First-principles data

* La-doped layered hexagonal Al<sub>0.67</sub>Sc<sub>0.33</sub>N (16.7% of cation sites, layers held flat), in-plane lattice fixed to that of wurtzite (0001) at -3% biaxial strain, one Al<sub>24</sub>Sc<sub>16</sub>La<sub>8</sub>N<sub>48</sub> special quasirandom structure: r2SCAN+rVV10 N effective coordination number 3.0, mean interatomic distance from N to its bonded neighbors 1.919 Å
* wurtzite AlN with Be on 8.33% of the cation sites and Sn on 8.33% of the cation sites, stress-free, one quasi-random Al40Be4Sn4N48 cell: r2SCAN+rVV10 N effective coordination number 4.0, mean interatomic distance from N to its bonded neighbors 1.896 Å
* layered hexagonal (held flat) Al0.83Sc0.17N with Y on 4.17% of the cation sites, stress-free, one quasi-random Al38Sc8Y2N48 cell: r2SCAN+rVV10 N effective coordination number 4.5, mean interatomic distance from N to its bonded neighbors 1.991 Å
* layered hexagonal (held flat) Al0.75Sc0.25N with Mg on 12.5% of the cation sites and compensating vacancies on 4.17% of the N sites, stress-free, one quasi-random Al30Sc12Mg6N46 cell: r2SCAN+rVV10 N effective coordination number 4.5, mean interatomic distance from N to its bonded neighbors 2.001 Å
* wurtzite-structure AlN containing 8.33 at.% calcium and 8.33 at.% zirconium relative to total cations, film orientation (0001), +3% biaxial strain, Al<sub>40</sub>Ca<sub>4</sub>Zr<sub>4</sub>N<sub>48</sub> simulation cell, one quasi-random structure: r2SCAN+rVV10 N effective coordination number 3.7, mean interatomic distance from N to its bonded neighbors 1.944 Å
* zinc blende Al0.83Sc0.17N with Y on 12.5% of the cation sites, stress-free, one quasi-random Al34Sc8Y6N48 cell: r2SCAN+rVV10 N effective coordination number 3.7, mean interatomic distance from N to its bonded neighbors 1.950 Å
* NaCl-type Al<sub>0.75</sub>Sc<sub>0.25</sub>N with Gd substituting 8.33% of the cations, fully relaxed, single Al<sub>32</sub>Sc<sub>12</sub>Gd<sub>4</sub>N<sub>48</sub> SQS: r2SCAN+rVV10 N effective coordination number 5.5, mean interatomic distance from N to its bonded neighbors 2.106 Å
* zinc blende GaN co-doped with 2.08% Li and 4.17% Zr on the cation sites, fully relaxed, single Ga<sub>45</sub>Zr<sub>2</sub>LiN<sub>48</sub> SQS: r2SCAN+rVV10 N effective coordination number 4.0, mean interatomic distance from N to its bonded neighbors 1.952 Å
* planar-constrained hexagonal h-GaN with 8.33% of the cations replaced by Ca and 8.33% by Hf, fully relaxed, single Ga<sub>40</sub>Ca<sub>4</sub>Hf<sub>4</sub>N<sub>48</sub> SQS: r2SCAN+rVV10 N effective coordination number 3.7, mean interatomic distance from N to its bonded neighbors 1.990 Å
* wurtzite-structure AlN containing 4.17 at.% calcium and 4.17 at.% titanium relative to total cations, fully relaxed, single Al<sub>44</sub>Ca<sub>2</sub>Ti<sub>2</sub>N<sub>48</sub> SQS: r2SCAN+rVV10 N effective coordination number 3.9, mean interatomic distance from N to its bonded neighbors 1.897 Å
* monoclinic (P21/c) ZrO2 with Ta on 12.5% of the cation sites and N on 6.25% of the anion sites, stress-free, one quasi-random Zr28Ta4O60N4 cell: r2SCAN+rVV10 N effective coordination number 3.7, mean interatomic distance from N to its bonded neighbors 2.124 Å
* vacancy-compensated N-doped Hf<sub>0.5</sub>Zr<sub>0.5</sub>O<sub>2</sub> (monoclinic, P21/c) with 3.12% N on anion sites and 1.56% vacancies on O sites, fully relaxed, single Hf<sub>16</sub>Zr<sub>16</sub>O<sub>61</sub>N<sub>2</sub> SQS: r2SCAN+rVV10 N effective coordination number 3.8, mean interatomic distance from N to its bonded neighbors 2.132 Å